DFT results

Pt4UGe12 (No. 204) by r²SCAN (remark: the magnetic order is undecided) => maximum local magnetic moment 2.60 μB, μ_0M 0.08 T, modulus of the electron spin polarization P(E_F) 6 %, energy gain of the FM state over the most stable alternative spin configuration 4 meV per magnetic atom
ZnGe4S5 (No. 156) by HSE06 => calculated energy gap 1.09 eV
Li2BC (P-6m2) by r²SCAN => density 1.51 g/cm^3, ΔE vs. competing phases 22 meV per atom, cohesive energy per atom 4.55 eV per atom, total DOS at the Fermi energy 0.14 per eV per atom
lutetium oxyiodide (No. 129) by r²SCAN => calculated energy gap 3.70 eV